DFT results

| Formula | Symmetry | Case | Functional | Remark | Result |
|---|---|---|---|---|---|
| InN | P6_3mc | Sb substituting for In at an IDB*-type inversion domain boundary on (10-10), net charge 0 e | PBEsol on r2SCAN geometries | not checked against measurements | segregation energy at the site closest to the fault plane (negative = bound) 0.064 eV; ΔE_seg (most favorable site near the fault, negative = segregation favored) -0.129 eV |
| P in place of one Si atom 0.4 Å below the Sc-terminated ScSi(010) surface | - | axes c < a < b | rev-vdW-DF2 | this method missed its lab check on pure metals; reference state: run without spin, though it may be magnetic | segregation energy E_seg with respect to the same type of site at a depth of 5.4 Å (negative if this site is favoured) 0.10 eV |